r2SCAN+rVV10//PBE0-D3(BJ) predicts that the gas-phase reaction HfCp2Cl2 → HfCpCl2 + Cp (remark: not checked against measurements) has a reaction enthalpy at 298 K of 365.9 kJ/mol.
ωB97M-V//ωB97X-D3(BJ) gives the reaction Rh(acac) + HCl → RhH(acac)Cl in the gas phase (acac: acetylacetonate) (remark: this method missed its lab check on transition metals' reaction enthalpies; a ground state's spin is unsure) a reaction enthalpy at 298 K of -144.6 kJ/mol, a Gibbs energy of reaction at 100 °C and 1 bar of -87.0 kJ/mol, a Gibbs energy of reaction at 200 °C and 1 bar of -71.2 kJ/mol, a Gibbs energy of reaction at 300 °C and 1 bar of -55.4 kJ/mol and a Gibbs energy of reaction at 400 °C and 1 bar of -39.7 kJ/mol.
ωB97M-V//ωB97X-D3(BJ) gives the gas-phase reaction MoF6 + SiH3NHSiH3 → Mo(N(SiH3)2)F5 + HF (second reactant: a molecular model of an imide bridge; surface modeled: silicon nitride) (remark: not checked against measurements) a reaction enthalpy at 298 K of 25.5 kJ/mol, a Gibbs energy of reaction at 100 °C and 1 bar of 31.2 kJ/mol, a Gibbs energy of reaction at 200 °C and 1 bar of 32.6 kJ/mol, a Gibbs energy of reaction at 300 °C and 1 bar of 33.9 kJ/mol and a Gibbs energy of reaction at 400 °C and 1 bar of 35.1 kJ/mol.
r2SCAN-D4//PBE0-D3(BJ) gives the gas-phase reaction SiEt4 + H2O → SiEt3(OH) + C2H6 a reaction enthalpy at 298 K of -107.0 kJ/mol.